Simulation summary

Q: What does PBE give for Sc2CoSb4 (space group P-4m2)?
A: The largest atomic moment is 0.18 μB, the magnetisation is 0.02 T, the size of the spin polarisation at Fermi level is 14 % and the lead of parallel spins over the best other order is 0.0 meV per magnetic atom.

Task: estimate the r2SCAN+U result for Al1 Fe1 Ni1 O4 (space group Imma).
Answer: density 4.91 g/cm³ and energy above competing phases 48 meV/atom
Measurements on Al1 Fe1 Ni1 O4 (spinel, Fd-3m) find a density of 5 g/cm³ (X-ray).